Simulation summary

DFT-r2SCAN run on rhombohedral CaPdF6 (space group R-3, No. 148) finished: rms thermal displacement of Ca atoms parallel to c at 298 K = 0.117 Å, rms thermal displacement of Ca atoms normal to the c axis at 298 K = 0.135 Å, rms thermal displacement of Pd atoms parallel to c at 298 K = 0.100 Å, rms thermal displacement of Pd atoms normal to the c axis at 298 K = 0.115 Å, rms thermal displacement of F atoms parallel to c at 298 K = 0.157 Å, rms thermal displacement of F atoms normal to the c axis at 298 K = 0.156 Å